Simulation summary

formula, space group, case, method, remark, result
wurtzite BeO, -, "fluorine at an interstitial site, charge state -1, free-carrier scattering neglected, directionally averaged", HSE06 (partly with r2SCAN force constants) + T-matrix and Boltzmann transport, the same calculation in r2SCAN missed its lab check on dopants that give free carriers; the defect's scattering is probably a little low, defect density required to reduce the lattice thermal conductivity by 10% at 300 K 4.8e+18 cm⁻³; defect density required to reduce the lattice thermal conductivity by 50% at 300 K 5.7e+19 cm⁻³
zincite (OZn), -, "substitutional calcium on the zinc site, neutral defect, directionally averaged", HSE06 (partly with r2SCAN force constants) + T-matrix and Boltzmann transport, the same calculation in r2SCAN missed its lab check, defect density required to reduce the lattice thermal conductivity by 10% at 300 K 4.3e+19 cm⁻³; defect density required to reduce the lattice thermal conductivity by 50% at 300 K 7e+20 cm⁻³
monoclinic HfO₂, -, "substitutional yttrium on the hafnium site, charge state -1, free-carrier scattering neglected, directionally averaged", PBEsol (partly with r2SCAN force constants) + T-matrix and Boltzmann transport, the same calculation in r2SCAN missed its lab check on dopants that give free carriers; the defect's scattering is probably a little low; the host's anharmonic force constants fit less well than usual, defect density required to reduce the lattice thermal conductivity by 10% at 300 K 1.8e+20 cm⁻³
cassiterite (O₂Sn), -, "substitutional gold on the tin site, charge state +1, free-carrier scattering neglected, directionally averaged", HSE06 (partly with r2SCAN force constants) + T-matrix and Boltzmann transport, the same calculation in r2SCAN missed its lab check on dopants that give free carriers; the defect's scattering is probably a little low, defect density required to reduce the lattice thermal conductivity by 10% at 300 K 6.2e+19 cm⁻³; defect density required to reduce the lattice thermal conductivity by 50% at 300 K 8.7e+20 cm⁻³
diamond-cubic Ge, Fd3̄m, "nickel at an interstitial site, zero net charge", HSE06 (partly with r2SCAN force constants) + T-matrix and Boltzmann transport, "the same calculation in r2SCAN missed its lab check; rough, as an atom is too loosely held to be harmonic", defect density required to reduce the lattice thermal conductivity by 10% at 300 K 1.8e+19 cm⁻³; defect density required to reduce the lattice thermal conductivity by 50% at 300 K 3.8e+20 cm⁻³
zinc-blende CSi, -, "substitutional zirconium on the carbon site, net charge +2, off-centre Zr in the optimised geometry, akin to an interstitial with an adjacent vacancy, scattering by mobile carriers omitted", r2SCAN + T-matrix and Boltzmann transport, this method missed its lab check on dopants that give free carriers; the defect's scattering is probably a little low; may not be converged in the phonon mesh, defect density required to reduce the lattice thermal conductivity by 10% at 300 K 1.4e+18 cm⁻³; defect density required to reduce the lattice thermal conductivity by 50% at 300 K 2.8e+19 cm⁻³
BN, F-43m, "F on N's site, neutral", HSE06 (partly with r2SCAN force constants) + T-matrix and Boltzmann transport, "the same calculation in r2SCAN missed its lab check; from a small supercell, whose images affect the defect strongly; rough, as a distortion around the defect is nearly unstable", defect density required to reduce the lattice thermal conductivity by 10% at 300 K 3.5e+18 cm⁻³; defect density required to reduce the lattice thermal conductivity by 50% at 300 K 5.2e+19 cm⁻³
α-Ga2O3, R-3c, "Sn on Ga's site, charge +1, no free-carrier scattering, averaged over directions", r2SCAN + T-matrix and Boltzmann transport, this method missed its lab check on dopants that give free carriers; the defect's scattering is probably a little low, defect density required to reduce the lattice thermal conductivity by 10% at 300 K 3e+20 cm⁻³